rev-vdW-DF2 run on As in place of one Si atom in the top plane of the Si-terminated ZrSi2(021) surface, axes c < a < b finished: h_As above the clean-surface top atomic plane = 0.05 Å, distance of As from the ideal lattice position = 0.06 Å, minimum As–Si interatomic distance = 2.42 Å, minimum As–Zr interatomic distance = 2.85 Å, net charge on arsenic (Bader partitioning) = -0.94 e, largest host-lattice atomic displacement u_max = 0.04 Å